{"formula": "La1 O8 Tl1 W2", "sg": "#82", "xc": "r2SCAN+rVV10", "magnetization M [Bohr magnetons per atom]": 0.00}
{"formula": "B1 N1 Sc3", "sg": "#156", "xc": "r2SCAN meta-GGA", "magnetization M [Bohr magnetons per atom]": 0.00}
{"formula": "Ag1 Br6 Cu1 Hg1 Zn1", "sg": "#5", "xc": "r2SCANh", "magnetization M [Bohr magnetons per atom]": 0.00}
{"formula": "B4 Cr1 Y1", "sg": "#55", "case": "(110) facet", "xc": "r2SCAN+rVV10", "electron work function [eV]": 3.79}
{"formula": "Ni3 O5 Si1", "sg": "#12", "xc": "HSE06 hybrid DFT", "calculated minimum direct energy gap [eV]": 4.66}
{"formula": "Mn1 O5 Ti2", "sg": "#63", "xc": "HSE06, on the structure from r2SCAN+U, of the electrons alone, at long wavelengths", "refraction index": 2.193, "birefringence": 0.114}
{"formula": "Ge2 N10 Ti7", "sg": "#164", "xc": "r2SCAN meta-GGA", "minimum plasma energy over polarizations [eV]": 0.18, "intermediate-to-maximum principal plasma frequency ratio": 1, "planar-surface αs [%]": 39, "luminous transmittance in daylight (10 nm film) [%]": 79, "plasmonic figure of merit −ε′/ε″ at 800 nm": 3.51, "R(800 nm) [%]": 85}
{"formula": "H2 O1 Sr2", "sg": "#164", "xc": "HSE06 hybrid DFT", "magnetization M [Bohr magnetons per atom]": 0.00}
{"formula": "CuHg2GaTe4", "sg": "I-42m", "case": "temperature: 300", "xc": "Boltzmann equation in PET-MAD, on a structure that the potential relaxed and DFT didn't", "relative coherence contribution to the lattice thermal conductivity at 300 K (BTE, machine-learned potential) [%]": 5.47, "4-phonon scattering normalised by total scattering for heat-transporting modes at 300 K (phonon Boltzmann equation, MLFF) [%]": 28.9, "phonon mean free path at 50% cumulative lattice thermal conductivity at 300 K (BTE, machine-learning potential) [nm]": 26.3, "lattice thermal conductivity κa at 300 K (Boltzmann transport, ML potential) [W/(m K)]": 1.62, "phononic thermal conductivity κph parallel to the crystallographic b axis at 300 K from the BTE with a machine learning potential (MLP) [W/(m K)]": 1.62, "κph ∥ c (300 K, BTE, ML potential) [W/(m K)]": 1.05}
{"formula": "Ga1 Ge2 Li1 N4", "sg": "#31", "xc": "HSE06 hybrid DFT", "volume per atom [A^3/atom]": 10.9}
{"formula": "ZnSc2Mo3N6", "sg": "P3m1", "xc": "r2SCAN+rVV10", "volume per atom [A^3/atom]": 10.4}
{"formula": "Fe1 O14 P4 Sb1", "sg": "#33", "xc": "r2SCAN+U", "magnetization M [Bohr magnetons per atom]": 0.00}
{"formula": "Mo2 O3", "sg": "#206", "xc": "r2SCAN+U", "volume per atom [A^3/atom]": 12.4}
{"formula": "Li1 S2 V1", "sg": "#160", "case": "temperature: 300", "xc": "r2SCAN meta-GGA", "Γ_4ph/Γ_total of heat-carrying phonons at 300 K (r2SCAN, BTE) [%]": 12.0, "phonon mean free path at 50% cumulative lattice thermal conductivity at 300 K (BTE, r2SCAN) [nm]": 19.9}
{"formula": "B4 F34 Ge1 Mg3 Sb4", "sg": "#146", "xc": "r2SCAN+rVV10", "calculated band gap Eg [eV]": 5.20}
{"formula": "O7 Ta6", "sg": "#225", "xc": "r2SCAN meta-GGA", "magnetization M [Bohr magnetons per atom]": 0.00}